compound  symmetry  functional  result
tetragonal Co5Zn4  I4/mmm  r2SCAN  maximum local moment m_max 1.75 μ_B; magnetisation μ_0M 0.88 T; abs((N_↑ − N_↓)/(N_↑ + N_↓)) at E_F 30 %; energy of the lowest non-ferromagnetic order relative to the ferromagnetic state 47.5 meV per magnetic atom
cubic FeIr2Zn  Fm-3m  r2SCAN  heat of formation -0.2 eV per atom